Simulation summary

We ran hybrid DFT (HSE06) on In adsorbed on free-standing single-layer h-BN (remark: such values missed their lab check) and found that its transition level above valence band (+1/0) is 2.41 eV and its transition level relative to the vacuum level (+1/0) is -4.16 eV.

We ran r2SCAN+rVV10 + SOC on substitutional defect H_S in an unsupported 2H-WS₂ sheet one monolayer thick (remark: such values missed their lab check) and found that its transition level above valence band (+1/0) is 0.33 eV, its transition level below conduction band (+1/0) is 1.38 eV, its transition level relative to the vacuum level (+1/0) is -5.39 eV, its transition level above valence band (0/-1) is 1.45 eV, its transition level below conduction band (0/-1) is 0.26 eV and its transition level relative to the vacuum level (0/-1) is -4.27 eV.

When Ru on Al's site in α-Al2O3 in R-3c is calculated with DD-RSH-CAM (remark: less sure for a partly filled d or f shell; an unsure finite-size correction; the host's gap may be too wide), the transition level above valence band (-2/-5) is 9.22 eV and the transition level below conduction band (-2/-5) is 0.76 eV.

When Al_Hf-N_O in polar orthorhombic HfO₂ in No. 29 (in its lowest form at each charge) is calculated with DD-r2SCAN (remark: not checked against measurements), the transition level above valence band (+3/+1) is 2.32 eV, the pressure coefficient of the transition level's height above the valence band (+3/+1) is -2 meV/GPa and the pressure coefficient of the transition level's depth below the conduction band (+3/+1) is 13 meV/GPa.

When N on O's site in ZrO2 in Pca21 (on the 4a site with 3 Zr + 1 O neighbours at a mean 2.23 Å) is calculated with hybrid DFT (HSE06) (remark: a charge may not be stable; the host's gap may be too narrow; not checked against measurements), the transition level above valence band (+3/+2) is 1.76 eV, the transition level below conduction band (+3/+2) is 3.77 eV, the transition level above valence band (+2/+1) is 1.81 eV, the transition level below conduction band (+2/+1) is 3.72 eV, the transition level above valence band (+1/0) is 2.02 eV and the transition level below conduction band (+1/0) is 3.50 eV.

We ran r2SCAN with HSE06 band edges on Si_Zr in triclinic ordered Hf₀.₅Zr₀.₅O₂ in No. 2 (an ordered alloy) (remark: the carriers may be the host's own; a charge may not be stable; the host's gap may be too narrow; the carriers probably lie mostly on the host's atoms) and found that its transition level above valence band (+4/+2) is 0.55 eV, its transition level below conduction band (+4/+2) is 4.83 eV, its transition level above valence band (+2/0) is 0.99 eV and its transition level below conduction band (+2/0) is 4.39 eV.

When Hf_In in rhombohedral GaInZnO₄ in No. 160 is calculated with DD-RSH-CAM + a hydrogenic model with r2SCAN's band mass (remark: spin-orbit coupling matters here, and is left out; less sure for a partly filled d or f shell; the host's gap may be too wide; this method missed its lab check), the transition level above valence band (+1/0) is 4.44 eV and the transition level below conduction band (+1/0) is 0.03 eV.

We ran DFT (r2SCAN) on Mn_Ga-V_Ga in GaN (net spin 3 μB at charge -2 and 4 μB at charge -3) (remark: this method missed its lab check) and found that its transition level above valence band (-2/-3) is 2.17 eV and its transition level below conduction band (-2/-3) is 0.20 eV.